DFT results

KLaHfSnO$_{6}$ (space group No. 216) by DFT-PBEsol → enthalpy of formation -2.68 eV/atom
Mg2Cu3Au (space group R-3m) by SevenNet-0 (machine-learned potential) → VRH shear modulus G 31.14 GPa, modulus of elasticity (Hill average) 84.67 GPa, elastic stiffness coefficient c$_{11}$ 141.7 GPa, elastic stiffness coefficient c$_{12}$ 73.97 GPa, elastic stiffness coefficient c$_{13}$ 78.02 GPa, elastic stiffness coefficient c$_{33}$ 161.5 GPa
La$_{2}$TiGaO$_{6}$ (space group No. 123) by CHGNet 0.3.0 (machine-learned potential) → average volume per atom 12.2 Å³/atom
MgRu$_{2}$ (space group No. 227) by DFT-PBEsol → compression modulus 181 GPa